{"formula": "ZrPbO3", "sg": "Amm2", "xc": "r2SCAN+rVV10", "calculated band gap [eV]": 3.06}